Task: estimate the rev-vdW-DF2 result for W in place of one Al atom 5.8 Å below the Al-terminated RuAl(100) surface (remark: this method missed its lab check on pure metals).
Answer: substitution energy E_sub (W on the Al site, elemental solid reference states) 0.32 eV

Task: estimate the RPBE on rescaled rev-vdW-DF2 geometries result for W in place of one Co atom 3.0 Å below the Co/Si-terminated CoSi(100) surface (remark: the same calculation in rev-vdW-DF2 missed its lab check on pure metals; the clean slab may be magnetic).
Answer: ΔE for host + W(s) → host with W replacing one Co + Co(s, ferromagnetic) 2.07 eV